compound; symmetry; theory; relative Tl(s) contribution to the VB-edge states [%]
KNa2TlBr4; Imma; r2SCAN+rVV10; 42
BiTlO3; R-3, no. 148; DFT (r2SCAN); 39
Na5Tl2Cl7; Cmmm; r2SCAN+rVV10; 51
TlNa4Cl5; C2/m, no. 12; r2SCAN+rVV10; 34
PuTl2Br6; P-31m, no. 162; r2SCAN+rVV10; 24